Calculated properties

r2SCAN+rVV10 gives perovskite CaTiO3 with 1 Al for Ti and 1 Nb for Ti in 8 formula units (lowest arrangement found, stress-free, space group P-1) (remark: not checked against measurements) an effective co-ordination number of titanium of 6, a Δr_max(Ti) from the ideal site of 0.00 Å, an average length of the bonds to aluminum of 1.916 Å, a shortest Al–ligand distance of 1.908 Å, an effective co-ordination number of aluminum of 6 and a Δr_max(Al) from the ideal site of 0.00 Å.
r2SCAN+rVV10 predicts that polar orthorhombic (Pca21) ZrO2 with Ti on 6.25% of the cation sites (clamped to the polar phase's (111) plane at +1% biaxial strain, in its own lowest orientation, one quasi-random Zr30Ti2O64 cell) has an ECN(Ti) of 5.4, an average bond distance of Ti to its bonded neighbors of 1.986 Å, an ECN(Zr) of 6.6, an average bond distance of Zr to its bonded neighbors of 2.146 Å, an ECN(O) of 3.3 and an average bond distance of O to its bonded neighbors of 2.133 Å.
r2SCAN+rVV10 gives perovskite SrTiO3:Nb,N (1 Nb_Ti + 1 N_O per 8 f.u.) (lowest in energy of the arrangements tried, cell shape and volume relaxed, space group P1) (remark: not checked against measurements) an effective co-ordination number of titanium of 5.8, a Δr_max(Ti) from the ideal site of 0.12 Å, an average length of the bonds to niobium of 1.978 Å, a shortest Nb–ligand distance of 1.845 Å, an effective co-ordination number of niobium of 5.6 and a Δr_max(Nb) from the ideal site of 0.16 Å.
r2SCAN+rVV10 predicts that rutile TiO2 with 1 Zn for Ti and 1 O vacancy in 8 formula units (lowest arrangement found, stress-free, space group Cm) (remark: not checked against measurements) has an effective co-ordination number of titanium of 5.4, a Δr_max(Ti) from the ideal site of 0.39 Å and a Δr_max(O) from the ideal site of 0.17 Å.
r2SCAN+rVV10 gives rutile TiO2 with 2 Ga for Ti and 1 O vacancy in 8 formula units (lowest arrangement found, (001) film at -2% biaxial strain, space group Cm) (remark: not checked against measurements) an effective co-ordination number of titanium of 5.7, a Δr_max(Ti) from the ideal site of 0.31 Å and a Δr_max(O) from the ideal site of 0.24 Å.
r2SCAN+rVV10 gives Mg/W-substituted SrTiO3 in the perovskite structure (1 Ti-site Mg and 1 Ti-site W per 4 f.u.) (lowest in energy of the arrangements tried, relaxed to σ_ij = 0, P-1 space group) (remark: not checked against measurements; its symmetry isn't settled) an effective co-ordination number of titanium of 5.9, a Δr_max(Ti) from the ideal site of 0.00 Å, an average length of the bonds to magnesium of 2.057 Å, a shortest Mg–ligand distance of 2.050 Å, an effective co-ordination number of magnesium of 6 and a Δr_max(Mg) from the ideal site of 0.00 Å.
r2SCAN+rVV10 predicts that polar orthorhombic (Pca21) Hf0.5Zr0.5O2 with Ti on 6.25% of the cation sites (clamped to the polar phase's (111) plane at -2% biaxial strain, in its own lowest orientation, one quasi-random Hf15Zr15Ti2O64 cell) has an ECN(Ti) of 6.2, an average bond distance of Ti to its bonded neighbors of 2.018 Å, an ECN(Hf) of 6.8, an average bond distance of Hf to its bonded neighbors of 2.117 Å, an ECN(Zr) of 6.8 and an average bond distance of Zr to its bonded neighbors of 2.129 Å.
r2SCAN+rVV10 gives titanium-doped ZrO2, antipolar orthorhombic phase (Pbca), dopant concentration 37.5% of cation sites (zero pressure, one Zr20Ti12O64 SQS) an ECN(Ti) of 6.4, an average bond distance of Ti to its bonded neighbors of 2.029 Å, an ECN(Zr) of 6.8, an average bond distance of Zr to its bonded neighbors of 2.133 Å, an ECN(O) of 3.3 and an average bond distance of O to its bonded neighbors of 2.085 Å.